At the r2SCAN level, a neutral missing Te atom (v$_\text{Te}$) (7-fold site) in MnK$_{6}$Te$_{4}$ [P6$_{3}$mc] (44-atom cell) shows a total spin moment m$_{s}$ of the cell of 20 μB and a maximum local spin moment of 4.732 μB.
According to PBEsol, a Sc-on-Cd substitution (Sc$_\text{Cd}$) in chalcopyrite CdGeP$_{2}$ [I$\bar{4}$2d] (1 in 8) (remark: doubtful) has a total spin moment m$_{s}$ of the cell of 0.407 μB and a maximum local spin moment of 0.107 μB.
At the vdW-DF2 level, a Ta-on-Ge substitution (Ta$_\text{Ge}$) in cristobalite-like GeSe$_{2}$ [I$\bar{4}$2d] (1 in 10) shows a total spin moment m$_{s}$ of the cell of 0.995 μB and a maximum local spin moment of 0.457 μB.
According to PBEsol, a neutral missing Cs atom (v$_\text{Cs}$) in PtRbCsC$_{2}$ [P3m1] (30-atom cell) has a total spin moment m$_{s}$ of the cell of 1 μB and a maximum local spin moment of 0.086 μB.